Simulation summary

Q: What does r²SCAN give for Au₂RhNb₂ (Immm)?
A: The Fermi-level density of states is 0.62 per eV per atom.